First-principles data

Within DFT (r2SCAN), Ca2 Mg1 Zn5 (No. 63) is found to have a N_3d(EF) of Ca in states/(eV·Ca atom) of 0.73 and a N_3d(EF) of Zn in states/(eV·Zn atom) of 0.006.

Dy3 Ga1 O6 (No. 36) was studied in DFT (r2SCAN), where its principal EFG component Vzz at the Ga site equals -4.68 ×10²¹ V/m², its ηQ(Ga) equals 0.27, its Ga NQCC (absolute value) equals 19.4 MHz and its highest pure quadrupole resonance frequency of gallium equals 9.79 MHz.

Within r²SCAN+rVV10, Mg1 Na2 Se4 Si1 (No. 82) is found to have a heat of formation of -1.09 eV/atom.

Within r²SCAN+rVV10, Cu1 O3 S1 (No. 12) is found to have a rigidity modulus of 16.0 GPa, a modulus of elasticity of 41.1 GPa, a ν of 0.29, a calculated density of 3.63 g/cm3, a B of 24.4 GPa and a universal anisotropic index of 3.3.

Fe1 La1 O4 (No. 141) was studied in r²SCAN+U, where its hole effective mass mh* in the (001) plane equals 2.9 mₑ and its c-axis hole effective mass equals 0.63 mₑ.

Br1 Cd1 Cl2 Rb1 (No. 123) was studied in r²SCAN+rVV10, where its splitting of the top two valence bands equals 0.11 eV.

Within DFT (r2SCAN), B1 Ca1 Ga2 Ni2 (No. 123) is found to have a number of electrons in occupied 3d states per Ni atom of 8.8, a band center ε_3d − EF of occupied Ni states of -2.54 eV, a number of electrons in occupied 4s states per Ga atom of 1.3, a band center ε_4s − EF of occupied Ga states of -6.89 eV, a number of electrons in occupied 4p states per Ga atom of 2.5 and a band center ε_4p − EF of occupied Ga states of -3.18 eV.

Mn1 O6 Po2 (No. 14) was studied in r²SCAN+U, where its valence-band hole effective mass at an angle of 10° to the reciprocal axis a* equals 1.6 mₑ, its mh* along b equals 2.8 mₑ and its mh at 10° to [001] equals 6.9 mₑ.